We ran r2SCAN+rVV10 on the (11-20) surface of As2O3 [R3m] and found that its ionization potential is 5.3 eV.

We ran DFT (r2SCAN) on the (110) facet of NaCaAs [#216] and found that its ionization potential is 3.7 eV.

We ran r2SCAN+rVV10 on the (001) facet of B2S2O9 [#5] and found that its ionization potential is 9.9 eV.

We ran r2SCAN+rVV10 on the (001) facet of MgMn4Te5 [#139] and found that its ionization potential is 4.6 eV.